Calculated properties

We ran Boltzmann equation in the hybrid HSE06, with Lu's mass set to 114.8 on LuCu3In2O6 [C2/m] (temperature: 300, grain: 50, mass of: Lu, mass: 114.8) and found that its proportion of lattice thermal conductivity due to interband phonon tunnelling at 300 K (Boltzmann transport, HSE06, modified mass for one element) is 1.00 %, its proportion of heat-carrying phonon scattering due to 4-phonon interactions at 300 K (Peierls-Boltzmann equation, HSE06 hybrid functional, one element assigned a different mass) is 12.0 %, its phonon mean free path at 50% cumulative lattice thermal conductivity at 300 K (BTE, HSE06, one element's mass changed) is 247.7 nm, its HSE06 phonon BTE thermal conductivity in the a direction at 300 K with a modified mass for one atomic species is 19.98 W m-1 K-1, its lattice thermal conductivity along the b axis at 300 K from the Boltzmann transport equation in HSE06 with the atomic mass of one element changed is 19.12 W m-1 K-1 and its lattice thermal conductivity along the c axis at 300 K (BTE, HSE06) with the atomic mass of one element altered is 36.17 W m-1 K-1.

When CsRu(CN)3 [I-43m] is calculated with r2SCAN+rVV10, the calculated direct band gap is 3.12 eV.

When K3NaLi2P18 [P1] is calculated with DFT-HSE06, the enthalpy of formation is -0.4 eV atom⁻¹.

We ran DFT-r2SCAN on CmFeB [P4/nmm] and found that its volume per atom is 16 Å^3/atom.